DFT results

Task: estimate the HSE06 result for WMoO5 (C2/m) (C2/m order with 86% unlike pairs).
Answer: magnetic moment per atom 0.21 μB/atom